First-principles data

ordered Cd₀.₅Zn₀.₅Se₀.₅Te₀.₅ [I2₁2₁2₁, orthorhombic] (pressurized to 2 GPa) was studied in HSE06 (remark: without LO-TO splitting), where its top optical phonon equals 207 cm⁻¹.